Computed values

According to the study of doping limits (r2SCAN, against HSE06's band edges), ordered In0.25Al0.75P (P-43m, No. 215) has an E_CBM − E_pin for n-type doping of -0.44 eV and a p-type doping limit relative to the valence band maximum of -0.01 eV.

According to the study of doping limits (r2SCAN, against HSE06's band edges), hexagonal Y2O2S (P-3m1) has an E_CBM − E_pin for n-type doping of -0.65 eV and a p-type doping limit relative to the valence band maximum of 0.28 eV.